Simulation summary

formula; symmetry; functional; result
Cs2IrOCl5; Cmcm, #63; r²SCAN+rVV10; asymptotic Curie temperature -12 K
Fr2Co3S4; Ibam, #72; r²SCAN+rVV10; "E_above_hull 0.0 meV atom⁻¹; crystallographic density Dx 5.61 g/cc; ΔEf with SOC -0.826 eV atom⁻¹"
YBi3Ti3O12; Pc, #7; DFT (r2SCAN); "Vzz(Y) -4.34 ×10²¹ V/m²; (Vxx − Vyy)/Vzz at the Y site 0.70"
LaCu2Al9; I41/amd; DFT (r2SCAN); "real part ε1 of the complex permittivity for 633 nm light -26; imaginary part of the dielectric function at 633 nm 26"
Y3Ag2Ga; P4/mmm, #123; DFT (r2SCAN); "Y 4d electron count per atom (filled states) 2.1; occupied Y 4d band centre relative to EF -2.02 eV; Ag 4d electron count per atom (filled states) 9.7; occupied Ag 4d band centre relative to EF -5.26 eV; Ga 4s electron count per atom (filled states) 1.2; occupied Ga 4s band centre relative to EF -6.40 eV"
WMo2; I4/mmm, #139; DFT (r2SCAN); "real part ε1 of the complex permittivity for 633 nm light 3.1; imaginary part of the dielectric function at 633 nm 29"
Y2Pd4InGa3; P-4m2, #115; DFT (r2SCAN); "abs. cross section per particle volume (small sphere in water, 400–700 nm) 27 μm²/μm³; abs. cross section per particle volume (small sphere in water, 700–1350 nm) 4.6 μm²/μm³"
Ca2LaRhO6; P2_1/c, #14; DFT (r2SCAN); "bare plasma frequency ωpl 0.52 eV; rms band velocity at the Fermi level 1.00 ×10⁵ m/s; interconnect figure of merit ρλ 210 ×10⁻¹⁶ Ω m²; minimum plasma frequency 0.42 eV; maximum plasma frequency 0.57 eV; product of bulk resistivity and mean free path (ρ0λ) along the optimal axis 179 ×10⁻¹⁶ Ω m²"